Calculations on MgHgZnSe₃ [Imm2] with r2SCAN yield a volume of 26.1 Å³ per atom. Calculations on AgInGa₅ [P4/mmm] ((110) biaxial strain, ε = -1.2%) with PBEsol yield a volume of 19.5 Å³ per atom. With PET-OMat-S (machine-learned potential), we obtain for Sc₂SbBi [R3̄m] a volume of 26.6 Å³ per atom. With PBEsol, we obtain for Mn₅Co₆Si [Immm] ((001) biaxial strain, ε = +3%) a volume of 11.4 Å³ per atom.